Computed values

tetradymite-type Bi₂Te₂Se [R3̄m, no. 166] (+1.5% [11̄00] uniaxial strain) was studied in r2SCAN+D3(BJ), where its energy relative to the unstrained cell equals 1.328 meV/atom and its uniaxial stress, positive in tension equals 0.866 GPa. Within rSCAN, hexagonal lanthanum oxysulfide ((0001)-plane biaxial strain: +4.5%) is found to have a theoretical band gap of 3.43 eV. Zn₂Hg₂SSe₃ [P4̄2₁m, no. 113] was studied in HSE06, where its density equals 6.573 g/cm³, its mean distance to the nearest neighbour equals 2.488 Å, its lattice constant a equals 5.841 Å, its lattice constant c equals 11.86 Å and its mean distance from the Hg site to its 4 nearest neighbours equals 2.631 Å. Within HISS, alpha-nickel molybdate ((001)-plane biaxial strain: +0.8%) is found to have a theoretical band gap of 4.92 eV. Experiment gives unstrained NiMoO4 (C2/m) a band gap of 2.2 eV. SiNiGe [Pnma, no. 62] was studied in LDA, where its theoretical band gap equals 0.00 eV. Within HSE06, BaFeNiP₂ [F222, no. 22] (remark: doubtful: the cell isn't fully relaxed) is found to have a volume of 19.2 Å³ per atom. HfRu₂NiGe₂ [P4̄m2, no. 115] was studied in MACE-MPA-0 (machine-learned potential), where its lowest optical phonon at the zone centre (negative if imaginary) equals 35.25 cm⁻¹. Within rev-vdW-DF2, AlGaS₂Se [Cmc2₁, no. 36] ((010)-plane biaxial strain: -1.6%) (remark: doubtful) is found to have a mean electron effective mass of 0.40 electron masses.